compound & space group & system & method & frequency below which heat is carried (50%) [cm-1] & frequency below which heat is carried (90%) [cm-1] \\
\hline
Ag1 O5 P1 Pd1 & P-1 & temp. 300 K & r2SCAN meta-GGA & 63 & 330 \\
Al2 O14 P4 Sr1 & P-1 & temp. 600 K & r2SCAN meta-GGA & 131 & 501 \\
SrLa2SnO6 & R-3 & at 300 K & r2SCAN meta-GGA & 43 & 192 \\
Ca2 In1 O6 Ru1 & P21/c & temp. 300 K & r2SCAN meta-GGA & 67 & 189 \\
F2 O1 Ti1 & C2221 & temp. 300 K & r2SCAN+rVV10 & 70 & 326 \\
wurtzite AlAs & - & temp. 600 K & r2SCAN meta-GGA & 78 & 124 \\
Ag1 Al1 Se4 Sn1 & I-4 & temp. 300 K & r2SCAN+rVV10 & 24 & 62 \\
Ca1 N2 Ti1 & Pmmn & temp. 600 K & r2SCAN meta-GGA & 139 & 582 \\
CdZnSi2As4 & I-4 & at 300 K & r2SCAN meta-GGA & 37 & 103 \\
CmTeCl & P4/nmm & temp. 300 K & r2SCAN+rVV10 & 58 & 196 \\
Gd2GeI2 & P-3m1 & at 600 K & r2SCAN+rVV10 & 42 & 98 \\
BiCoO(PO4) & P21/c & at 300 K & r2SCAN+U & 43 & 172 \\
Na2HPO4 & P21/c & at 300 K & r2SCAN meta-GGA & 67 & 243 \\
pyrite-type RuTe2 & - & temp. 300 K & r2SCAN meta-GGA & 77 & 157 \\
Co1 Lu2 O14 S2 Te2 & P-1 & temp. 300 K & r2SCAN+U & 38 & 114 \\
Ca1 Pb1 Sr1 & Pnma & temp. 300 K & r2SCAN meta-GGA & 34 & 64 \\
Ag1 Al2 Cu1 S4 & I-42m & temp. 600 K & r2SCAN meta-GGA & 104 & 214 \\
Ag1 Ga1 Mg1 Te3 & Cm & temp. 300 K & r2SCAN+rVV10 & 22 & 72 \\
NiPtIrO6 & P-31c & at 300 K & r2SCAN+U & 79 & 157 \\
half-Heusler ScNiSb & F-43m & at 600 K & r2SCAN meta-GGA & 91 & 136 \\
SrLu2O4 & Cmcm & at 300 K & r2SCAN meta-GGA & 73 & 164 \\
Bi1 Ir1 O8 Y2 & Cmmm & temp. 300 K & r2SCAN meta-GGA & 67 & 160 \\
Bi2 O2 Se3 Sr2 & C2/m & temp. 600 K & r2SCAN meta-GGA & 41 & 316 \\
Ba2 Mg1 S3 & Pnma & temp. 300 K & r2SCAN+rVV10 & 40 & 130 \\
Ba2 O6 Pr1 Sb1 & R-3 & temp. 300 K & r2SCAN meta-GGA & 131 & 407 \\
Nd2HgO4 & C2/m & at 300 K & r2SCAN meta-GGA & 40 & 121 \\
Mo1 Ru7 & P-6m2 & temp. 600 K & r2SCAN meta-GGA & 148 & 208 \\
post-perovskite CaRuO3 & - & temp. 600 K & r2SCAN meta-GGA & 121 & 403 \\
Na2CaVO(PO4)2 & Pnma & at 300 K & r2SCAN+U & 71 & 203 \\
Nb2 Te3 & C2/m & temp. 300 K & r2SCAN+rVV10 & 39 & 99 \\
Mg2 N3 Ta1 & C2/c & temp. 600 K & r2SCAN meta-GGA & 63 & 204 \\
Ba1 O8 Si1 V2 & P-3 & temp. 300 K & r2SCAN meta-GGA & 114 & 408 \\